Simulation summary

LAK on r²SCAN geometries run on a-InGaZnO (In:Ga:Zn = 1:3:6), O atom (bonded to 1 In, 1 Ga and 2 Zn; 3.53 Å from the defect) at interstitial H (charge -1; as H on metal; nearest metals Zn at 1.6 Å, Zn at 1.7 Å, Ga at 2.3 Å, Zn at 2.8 Å and In at 3.1 Å) (remark: such values missed their lab check; a learned potential made the glass; usually not the lowest form at this charge; the sign means little, as η is near 1) finished: ¹⁷O NMR quadrupolar coupling parameter C_Q = 2.59 MHz
r²SCAN+rVV10 on rescaled PBEsol geometries run on copper (Cu) in Fm3̄m, [11̄2] step on the (110) surface, vicinal model: unreconstructed (5 3 1̄), single-height steps, terrace width = 4.1 Å (remark: this method missed its lab check) finished: step formation energy E_step per unit cell along the step = 186 meV, ledge energy per unit length = 42.6 meV/Å